DFT (r2SCAN) predicts that an O atom (bonded to 1 In, 1 Ga and 1 Zn; 2.97 Å from the defect) at an O vacancy holding two H (charge 0; as two H on metals; the missing O was bonded to 1 In, 1 Ga and 2 Zn; nearest metals Zn at 1.9 Å, Zn at 2.0 Å, In at 2.2 Å, Ga at 2.3 Å and Ga at 3.6 Å) in amorphous indium gallium zinc oxide with an atomic ratio of In:Ga:Zn = 1:4:1 (remark: such values missed their lab check; a learned potential made the glass; includes a lasting rearrangement of the glass) has a ¹⁷O quadrupolar coupling constant C_Q of 5.34 MHz and an electric-field-gradient (EFG) asymmetry η of 0.39.

HSE06 on r2SCAN geometries gives an O atom (bonded to 3 In and 1 Ga; 2.65 Å from the defect) at interstitial H (charge +1; as a hydroxyl; nearest metals In at 2.5 Å, In at 2.5 Å, In at 2.8 Å, In at 3.0 Å and In at 3.1 Å) in amorphous oxide of In and Ga in the atomic ratio 2:1 (remark: such values missed their lab check; a learned potential made the glass) a ¹⁷O quadrupolar coupling constant C_Q of 2.55 MHz.